Simulation summary

According to r2SCAN, the point defect B_Zr in baddeleyite (ZrO2) (relaxed off-site B, interstitial–vacancy-like configuration, defect charge -1) has a displacement of B from the lattice site of 1.29 Å.

According to r2SCAN, the point defect B_C in 4H-SiC (4H structure, k site of the C sublattice, defect charge -1) has a displacement of B from the lattice site of 0.01 Å.

According to r2SCAN, the point defect B_In in bixbyite In2O3 (In site with C2 symmetry, neutral charge state, off-site B resembling an interstitial-vacancy pair) has a displacement of B from the lattice site of 1.03 Å.

According to r2SCAN, boron replacing zinc in ZnInGaO4 [No. 160] (modeled as ordered, charge state q = +1) has a displacement of B from the lattice site of 0.07 Å.